## tetragonal RhPt (P4/mmm)
r2SCAN results
absorption of a small sphere in water (400 to 700 nm): 7.7 μm²/μm³
absorption of a small sphere in water (700 to 1350 nm): 1.5 μm²/μm³

## C15 YbNi<sub>2</sub>
r2SCAN results
absorption of a small sphere in water (400 to 700 nm): 17 μm²/μm³
absorption of a small sphere in water (700 to 1350 nm): 4.7 μm²/μm³

## rhombohedral Sr<sub>4</sub>Se<sub>3</sub> (R-3m)
r²SCAN+rVV10 results
absorption of a small sphere in water (400 to 700 nm): 5.4 μm²/μm³
absorption of a small sphere in water (700 to 1350 nm): 11 μm²/μm³

## tetragonal Ni<sub>2</sub>AgGa (P4/mmm)
r2SCAN results
absorption of a small sphere in water (400 to 700 nm): 18 μm²/μm³
absorption of a small sphere in water (700 to 1350 nm): 4.0 μm²/μm³